1. Y3CI4 (C2/m): r2SCAN+rVV10 enthalpy of formation -1.33 eV/atom
2. RhKAs (P4/nmm): r2SCAN+rVV10 enthalpy of formation -0.59 eV/atom
3. Bi4Po3 (R-3m): optB86b-vdW enthalpy of formation -0.12 eV/atom
4. Ir2ScP2 (P-3m1): DFT (r2SCAN) enthalpy of formation -1.00 eV/atom
5. stannite SnHgCu2S4: hybrid DFT (HSE06) enthalpy of formation -0.41 eV/atom
6. lithium aluminum disulfide (LiAlS2) (Pmc21): DFT (r2SCAN) enthalpy of formation -1.46 eV/atom
7. VScSr2O6 (C2/m): DFT (PBEsol) enthalpy of formation -3.06 eV/atom
8. PtNa2O3 (C2/m): DFT (r2SCAN) enthalpy of formation -1.33 eV/atom